DFT results

We ran MACE-MPA-0 (machine-learned potential) on monoclinic Ba₂YInAg₂S₂Se₄ in No. 12 and found that its volume is 26.4 Å^3/atom.
When trigonal Ba₃SrFe₂Se₉ in No. 156 (at 1.5 GPa) is calculated with PBEsol+DMFT (remark: not the ground state), the maximum long-time d-shell magnetic moment in the paramagnetic phase is 2.755 μB and the largest instantaneous d-electron local moment is 2.950 μB.
When trigonal Pb₂CdI₆ in No. 162 is calculated with TASK, the m_e* is 0.74 m_0.
When orthorhombic Pt₃AgCu₂Al₂ in No. 47 is calculated with HSE06, the B_0 is 178 GPa.
When eriochalcite (H₄CuO₂Cl₂) (at 7.5 GPa) is calculated with rev-vdW-DF2, the magnetic moment is 0.11 μB/atom.
When tetragonal Ir₂PtPd in No. 123 is calculated with SevenNet-l3i5 (machine-learned potential), the lowest ω_opt(Γ) (< 0 if imaginary) is 72.20 cm-1.
We ran MACE-MPA-0 (machine-learned potential) on hexagonal CoIrSi in No. 194 and found that its enthalpy of formation is -0.39 eV/atom.
When orthorhombic Ba₃Pb₂Si₂ in No. 71 is calculated with r²SCAN, the density ρ is 6.021 g/cm3, the mean nearest-neighbor separation is 3.011 Å, the unit cell dimension a is 4.658 Å, the unit-cell edge length b is 5.192 Å, the cell length c is 20.13 Å and the average Pb-site bond length (2 nearest neighbors) is 2.807 Å.
When orthorhombic LaYAl₂O₆ in No. 44 is calculated with MACE-MPA-0 (machine-learned potential), the B_0 is 187 GPa.
When monoclinic Ca₃V₂O₈ in No. 12 (-0.75% uniaxial strain along [010]) is calculated with r²SCAN, the unit cell dimension a is 9.826 Å, the unit-cell edge length b is 5.465 Å, the cell length c is 6.895 Å, the density ρ is 3.454 g/cm3, the mean nearest-neighbor separation is 1.845 Å and the minimum distance from V to its nearest neighbors is 1.685 Å. When unstrained Ca3V2O8 (II, trigonal, R3c) is measured, the density is 3.172 g/cm³.
We ran rVV10 on AuNCO in Cmcm (remark: without LO-TO splitting) and found that its highest Γ-point phonon frequency is 2101 cm-1.
We ran PBEsol on Sc3Hf2N4 in R-3m (+1% uniaxial strain along [0001], other dimensions held) and found that its density of states within about 0.2 eV of the Fermi energy is 0.321 states/eV per atom, its strain energy is 1.248 meV atom⁻¹ and its uniaxial normal stress (compression negative) is 3.005 GPa.
We ran optPBE-vdW on trigonal Sn₂TiS₆ in No. 162 and found that its modulus of rigidity (Hill average) is 16.32 GPa, its E_VRH is 41.35 GPa, its C11 is 104.3 GPa, its C12 is 32.86 GPa, its C13 is 11.48 GPa and its C33 is 22.88 GPa.
We ran OFR2 on orthorhombic LaCrC₂ in No. 38 (at 2 GPa) and found that its volume is 14.2 Å^3/atom.
When triclinic HfTi₃CN₂ in No. 1 is calculated with PBEsol, the density of states within about 0.4 eV of the Fermi energy is 0.348 states/eV per atom.
When MnGaGe in P4/nmm (+3.6% biaxial strain in the (001) plane, other dimensions held) is calculated with LDA+SOC, the density of states within about 0.2 eV of the Fermi energy is 0.833 states/eV per atom, the max. atomic spin moment m_s is 1.673 μB and the maximum absolute site-resolved orbital moment m_orb is 0.026 μB. In experiments on unstrained MnGaGe (Cu2Sb type, P4/nmm), the ordered moment is 1.66 μB (for Mn, M(I) site).